Simulation summary

Sulfur replacing tellurium (S_Te) (next to 4 Ba and 2 La) in LaBaTe2 [#123] (1 out of 16) was studied in LDA, where its DOS within ~0.4 eV of EF equals 0.611 states/eV per atom.

Within MACE-MPA-0 (machine-learned potential), titanium replacing uranium (Ti_U) in USbS [#129] (1 out of 8) is found to have an energy of substitution of 1.37 eV.

Within LDA, arsenic replacing titanium (As_Ti) in B11 AuTi (1 out of 16) (remark: doubtful: it includes the strain energy of another functional's geometry) is found to have an energy of substitution of 0.91 eV.

Sn5Ge7 [#143] was studied in HSE06, where its DOS within ~0.4 eV of EF equals 0.043 states/eV per atom.

Within MS-B86bl, tin replacing magnesium (Sn_Mg) in In3MgCa4 [#166] (1 out of 4) (remark: doubtful: it includes the strain energy of another functional's geometry) is found to have an energy of substitution of -0.92 eV.

Within MACE-MPA-0 (machine-learned potential), Fe4RuTi5 [#123] is found to have an incompressibility of 184 GPa.

Tin replacing germanium (Sn_Ge) (next to 4 Si) in SiGe [#44] (1 out of 16) was studied in LAK, where its energy of substitution equals 0.56 eV.

Within PBEsol, Ca3S5O [#44] is found to have an atomic volume of 21.6 Å³ per atom.